Within r2SCAN+rVV10, C14H12N2NiO4 [P2_1/c] is found to have a Vzz(N) of 8.51 ×10²¹ V/m², a (Vxx − Vyy)/Vzz at the N site of 0.45, an abs(CQ) for N of 4.21 MHz, a highest pure quadrupole resonance frequency of nitrogen of 3.62 MHz, a Vzz(Ni) of -19.3 ×10²¹ V/m² and a (Vxx − Vyy)/Vzz at the Ni site of 0.34.

Mg3Ga6Al [Immm] was studied in r²SCAN, where its Vzz(Al) equals -0.81 ×10²¹ V/m², its (Vxx − Vyy)/Vzz at the Al site equals 0.43, its abs(CQ) for Al equals 2.86 MHz and its highest pure quadrupole resonance frequency of aluminum equals 0.830 MHz.

NaClF2 [P6_3/mmc] was studied in r²SCAN, where its Vzz(Na) equals 1.04 ×10²¹ V/m², its (Vxx − Vyy)/Vzz at the Na site equals 0.00, its abs(CQ) for Na equals 2.62 MHz, its highest pure quadrupole resonance frequency of sodium equals 1.31 MHz, its Vzz(Cl) equals 78.1 ×10²¹ V/m² and its (Vxx − Vyy)/Vzz at the Cl site equals 0.00.

Within r2SCAN+rVV10, Sc5Sb4Te [I4/m] is found to have a Vzz(Sb) of -1.35 ×10²¹ V/m², a (Vxx − Vyy)/Vzz at the Sb site of 0.08, an abs(CQ) for Sb of 17.8 MHz, a highest pure quadrupole resonance frequency of antimony of 5.33 MHz, a Vzz(Te) of -1.44 ×10²¹ V/m² and a (Vxx − Vyy)/Vzz at the Te site of 0.00.

Within r²SCAN, Y2CuZn [P4/mmm] is found to have a Vzz(Zn) of -0.73 ×10²¹ V/m², a (Vxx − Vyy)/Vzz at the Zn site of 0.00, an abs(CQ) for Zn of 2.15 MHz and a highest pure quadrupole resonance frequency of zinc of 0.645 MHz.

Within r2SCAN+rVV10, SrGeSe2 [Pmc2_1] is found to have a Vzz(Sr) of 3.10 ×10²¹ V/m², a (Vxx − Vyy)/Vzz at the Sr site of 0.89, an abs(CQ) for Sr of 22.9 MHz, a highest pure quadrupole resonance frequency of strontium of 3.55 MHz, a Vzz(Ge) of -13.4 ×10²¹ V/m² and a (Vxx − Vyy)/Vzz at the Ge site of 0.05.

C12H8CdN2O3S2 [P-1] was studied in r2SCAN+rVV10, where its Vzz(Cd) equals 10.5 ×10²¹ V/m² and its (Vxx − Vyy)/Vzz at the Cd site equals 0.86.

Within r²SCAN, NASICON-type LiZr2(PO4)3 [R-3c] is found to have a Vzz(Li) of 0.00 ×10²¹ V/m², a Vzz(Zr) of -1.16 ×10²¹ V/m², a (Vxx − Vyy)/Vzz at the Zr site of 0.00, an abs(CQ) for Zr of 4.94 MHz, a highest pure quadrupole resonance frequency of zirconium of 1.48 MHz and a Vzz(P) of 0.67 ×10²¹ V/m².